DFT results

Formula	Space group	Case	Functional	Result
ZnNa4O3	Cc, No. 9	-	r2SCAN	total magnetic moment per atom 0.0 Bohr magnetons per atom
Cu3GeTa2NbO11	C2221, No. 20	-	r²SCAN+U	density 7.37 g/cm3; ΔE vs. competing phases 34 meV/atom
BiNaSe2	C2/c, No. 15	carriers: electrons	HSE06 with spin-orbit coupling where it matters, at 300 K	electron density-of-states effective mass (HSE06) 0.48 m_0
Ir3AgO8	Cmmm, No. 65	-	r2SCAN	density 10.17 g/cm3; ΔE vs. competing phases 40 meV/atom; E_coh 4.62 eV/atom; density of states at the Fermi level 0.64 per eV per atom
LiZrPdIn	F-43m	-	HSE06	heat of formation -0.7 eV/atom
CuNb2Ti	P4/nmm, No. 129	-	r2SCAN	density 7.65 g/cm3; ΔE vs. competing phases 31 meV/atom; E_coh 5.40 eV/atom; density of states at the Fermi level 1.24 per eV per atom
AlMgCa3CO2N	R3m, No. 160	(0001) surface plane	r2SCAN	surface energy σ 1.1 J m-2
Ba2LaPN4	P21/m	-	r2SCAN	total magnetic moment per atom 0.0 Bohr magnetons per atom
ZnCdSe2	P-4m2, No. 115	temperature: 300	Boltzmann equation in r²SCAN	orientationally averaged κ_lat at room temperature from r2SCAN 7 W/mK; smallest principal value of the lattice thermal conductivity tensor at room temperature from the Boltzmann transport equation with r²SCAN 6.62 W/mK; ratio of κL in the most conductive direction to that in the least conductive at room temperature (Boltzmann transport, r²SCAN) 1.09; average phonon linewidth-to-frequency ratio at room temperature from the Boltzmann transport equation with r2SCAN 1.82 %; Wigner coherence term as a fraction of the total lattice thermal conductivity at room temperature (r2SCAN, Boltzmann transport) 1.24 %
NbCuLi2Se2S2	Cmm2, No. 35	temperature: 300	r2SCAN	c-axis lattice thermal conductivity at room temperature from the Boltzmann transport equation with r2SCAN 8.34 W/mK
TaReSi4	P4/mmm	-	r²SCAN, with independent particles	extinction coefficient κ of the film at a wavelength of 365 nm 2.37; film RI at 365 nm 4.29
CdMgSb4	F222, No. 22	temperature: 900, bands: hse06, carriers: electrons, doping: 19	strained cells' levels (r²SCAN, without spin-orbit coupling)	conduction-band deformation potential 3.3 eV